1. WCu5 (P6322), at p = 3 GPa: LAK density of states within about 0.4 eV of the Fermi energy 0.574 states/eV per atom
2. NiAuAg6In4 (Cm), +2% equibiaxial strain in (010), other strain components zero: r²SCAN density of states within about 0.4 eV of the Fermi energy 0.349 states/eV per atom, energy relative to the unstrained structure 8.017 meV atom⁻¹, average in-plane normal stress (+ tensile, − compressive) 3.315 GPa
3. manganese diselenide (Pa-3): revPBE density of states within about 0.4 eV of the Fermi energy 0.618 states/eV per atom, DOS spin polarization near E_F -83.63 %, maximum site-projected spin moment 1.148 Bohr magnetons; vs measured: MnSe2 (cubic, Pa-3): ordered moment = 5 μB (for Mn, 4.2 K)
4. ZrTiNb4N6 (C2): GGA-PBEsol density of states within about 0.4 eV of the Fermi energy 0.403 states/eV per atom
5. W3Mo5N8 (Cm), +2% biaxial strain in the (001) plane: GGA-PBE density of states within about 0.4 eV of the Fermi energy 0.378 states/eV per atom, energy relative to the unstrained structure 12.02 meV atom⁻¹, average in-plane normal stress (+ tensile, − compressive) 9.089 GPa
6. LiZnC12 (P6/mmm), ε_biax = -0.8% in the (11-20) plane: GGA-PBE density of states within about 0.4 eV of the Fermi energy 0.133 states/eV per atom, energy relative to the unstrained structure 1.572 meV atom⁻¹, average in-plane normal stress (+ tensile, − compressive) -2.375 GPa
7. Si6Ge3CSn2 (Cm): SCAN density of states within about 0.4 eV of the Fermi energy 0.098 states/eV per atom
8. WCo2Ni2Si7 (R3m), ε_biax = -1% in the (0001) plane: GGA-PBEsol density of states within about 0.4 eV of the Fermi energy 0.324 states/eV per atom, energy relative to the unstrained structure 2.812 meV atom⁻¹, average in-plane normal stress (+ tensile, − compressive) -3.380 GPa
9. Si5GeP8 (Pm), +3% biaxial strain in the (010) plane: PBE+D3 density of states within about 0.4 eV of the Fermi energy 0.173 states/eV per atom
10. ordered Sn1.5Ge0.5C (Cmc21): TPSS density of states within about 0.4 eV of the Fermi energy 0.273 states/eV per atom
11. Pb4Cd2Se4TeS (Amm2): RPBE (remark: doubtful) density of states within about 0.4 eV of the Fermi energy 0.046 states/eV per atom
12. SnZrNb2S8 (P3m1), ε_biax = +1.6% in the (0001) plane: GFN1-xTB (tight binding) (remark: doubtful: it relaxed to a cell whose proportions differ from the given one's by over 8%) density of states within about 0.4 eV of the Fermi energy 0.762 states/eV per atom, energy relative to the unstrained structure 3.456 meV atom⁻¹, average in-plane normal stress (+ tensile, − compressive) 1.534 GPa
13. ZrTaCu2 (P4mm), at 6 GPa: GGA-PBEsol density of states within about 0.4 eV of the Fermi energy 0.854 states/eV per atom
14. Cu2AsCl (P-6m2), at p = 2 GPa: DFT-LDA density of states within about 0.4 eV of the Fermi energy 0.278 states/eV per atom
15. NbTaV2O8 (Pm), ε_biax = +0.5% in the (001) plane: revPBE density of states within about 0.4 eV of the Fermi energy 0.379 states/eV per atom, DOS spin polarization near E_F 78.29 %, maximum site-projected spin moment 1.796 Bohr magnetons
16. NbWSe4 (P-3m1): rSCAN density of states within about 0.4 eV of the Fermi energy 0.366 states/eV per atom